First-principles data

| Crystal | Symmetry | System | expt. | Functional | Remark | Result |
|---|---|---|---|---|---|---|
| trigonal Al₂C | P3̄m1, no. 164 | (112̄0) slab, 6.2 Å film | - | DFT-HSE06 | doubtful: it includes the strain energy of another functional's geometry | surface energy per unit area 2.01 J/m^2 |
| orthorhombic Hf₂In₃Mg | Cmmm, no. 65 | (100) slab, 8.3 Å film | - | BEEF-vdW | - | N(E) within ~0.2 eV of EF 0.681 states/eV per atom |
| V5S8 | C2/m | Mg substituting for V (site 1 of 3), 1 in 10 | - | PBEsol+DMFT | - | largest long-lived d-shell local moment in the paramagnetic state 1.917 μB; max. d-shell μ_inst 2.380 μB |
| tetragonal AgI₂Tl | I4/mcm, no. 140 | (100) slab, 12.3 Å film | - | DFT (LDA) | - | VBM depth below vacuum 6.15 eV |
| tetragonal Ni₅PtSn₂ | I4/mmm, no. 139 | - | - | DFT-r2SCAN | - | unit-cell parameter a 5.365 Å; length of lattice vector c 7.385 Å |
| hexagonal Ir | P6₃/mmc, no. 194 | - | Ir (native iridium, Fm-3m): density 22.65 g/cm³ | DFT-r2SCAN | - | unit-cell parameter a 2.721 Å; length of lattice vector c 8.880 Å; mass density 22.43 g cm⁻³; mean nearest-neighbor separation 2.720 Å; shortest interatomic contact 2.720 Å |
| orthorhombic Nb₆PdTa₅ | Immm, no. 71 | - | - | MACE-MPA-0 (machine-learned potential) | - | ΔEf -0.06 eV per atom |
| 4Hb-S₂Ta | - | vanadium-on-Ta substitution (site 1 of 2), 1 in 12 | - | HSE06+D3(BJ) | doubtful: it includes the strain energy of another functional's geometry | substitution energy -0.21 eV |
| AlCoTiV | - | slab cut parallel to the (110) plane, about 8 Å thick, with Mg for the outermost Al | - | DFT-PBEsol | - | N(E) within ~0.2 eV of EF 0.991 states/eV per atom; near-EF spin polarization -15.18 %; maximum local spin moment 1.194 μB |
| tetragonal CaO₄Pd₂ | I4₁/a, no. 88 | neutral Ca(Pd) center, 28-atom cell | - | MS2 | - | N(E) within ~0.4 eV of EF 0.772 states/eV per atom |
| In6Se7S | R3m | far pair | - | HSE06+D3(BJ) | - | N(E) within ~0.4 eV of EF 0.150 states/eV per atom |
| orthorhombic Cs₂NiRh₂S₄ | Fmmm, no. 69 | - | - | DFT-PBEsol | - | unit-cell parameter a 5.834 Å; unit-cell parameter b 10.23 Å; length of lattice vector c 14.81 Å; mass density 4.948 g cm⁻³; mean nearest-neighbor separation 2.493 Å; shortest interatomic contact 2.191 Å |
| BaFeAl3 | Pm-3m | Mn substituting for Fe, 1 in 7 | - | DFT-PBEsol | - | N(E) within ~0.4 eV of EF 0.378 states/eV per atom |
| AuCuIn | I4/mmm | - | - | DFT-HSE06 | - | calculated electronic band gap 0.00 eV |
| monoclinic ordered WS₁.₅Te₀.₅ | C2/m, no. 12 | nanosheet, 1 layer | - | HSE06+D3(BJ) | doubtful | CBM depth below vacuum 4.15 eV |
| CsInBiH | P3m1 | - | - | PET-MAD-S 1.6 (machine-learned potential) | - | VRH shear modulus G 12.44 GPa; Hill-averaged Young's modulus 31.20 GPa; stiffness matrix element C11 49.51 GPa; stiffness matrix element C12 14.34 GPa; stiffness matrix element C13 11.33 GPa; stiffness matrix element C33 26.42 GPa |
| cubic Nb₃V | Fm3̄m, no. 225 | (110) slab, 4.5 Å film | - | HLE17 | doubtful: the run may have ended in a false, metastable or unconverged electronic or spin state | vacuum work function 4.64 eV |
| monoclinic ordered Hf₀.₂₅Zr₀.₇₅S₂ | P2/m, no. 10 | - | - | GLLB-SC | doubtful | electron effective mass m* 0.72 m_e |
| orthorhombic Cu₃S₄Sb | Pmn2₁, no. 31 | I(S) center (site 3 of 3), 1 in 16 | - | PET-MAD-S 1.6 (machine-learned potential) | - | substitution energy 0.75 eV |
| tetragonal CdS₂Sn | P4/mmm, no. 123 | neutral S(Sn) center, 32-atom cell | - | r2SCAN+rVV10 | - | average nearest-neighbor outward relaxation at the defect site 0.107 Å; largest displacement magnitude among host-lattice atoms 0.126 Å |
| tetragonal CdO | I4/m, no. 87 | (101) slab, 10.4 Å film | - | DFT-r2SCAN | - | CBM depth below vacuum 4.73 eV |
| tetragonal Pd₅SnY | P4/mmm, no. 123 | - | - | DFT-PBEsol | - | B0 143 GPa |
| tetragonal AgGaZn | I4mm, no. 107 | Al(Zn) center, 1 in 9 | - | SOGGA11 | - | N(E) within ~0.4 eV of EF 0.247 states/eV per atom |
| orthorhombic As₂W | Cmc2₁, no. 36 | (010) slab, 11.7 Å film | - | DFT-HSE06 | doubtful: it includes the strain energy of another functional's geometry | surface energy per unit area 1.22 J/m^2 |
| La2WN4 | Fddd | (010) surface, 5.3 Å film | - | MACE-MPA-0+D3(BJ) (machine-learned potential) | - | surface energy per unit area 1.27 J/m^2 |
| scheelite-type BaWO4 | I41/a | Ce substituting for W, 1 in 4 | - | DFT-r2SCAN | - | net spin magnetization integrated over the cell 2 μB; maximum local spin moment 0.435 μB |
| BaMg2Si2 | I4/mmm | (100) surface, 11.5 Å film | - | DFT-PBEsol | doubtful | N(E) within ~0.2 eV of EF 0.403 states/eV per atom |
| monoclinic Pb₇S₅Se₂ | C2/m, no. 12 | - | - | DFT-HSE06 | - | calculated maximum gap around the Fermi energy 0.802 eV; calculated ε(lowest unoccupied) − ε(highest occupied) 0.802 eV |
| tetragonal AlMo₂Ti₃ | P4/mmm, no. 123 | - | - | DFT-r2SCAN | - | N(E) within ~0.2 eV of EF 0.931 states/eV per atom |
| Mn3Fe2Co6Ge | Imm2 | - | - | DFT-PBEsol | - | ΔEf -0.07 eV per atom |
| rhombohedral Ta₇V₆ | R3̄m, no. 166 | (101̄1) slab, 4.3 Å film | - | DFT-PBEsol | - | vacuum work function 4.17 eV |
| tetragonal Al₂Cu₂PtRhTi₂ | P4̄m2, no. 115 | neutral Rh(Al) center, 32-atom cell, from the pure elements | - | DFT-r2SCAN | - | E_form 1.32 eV |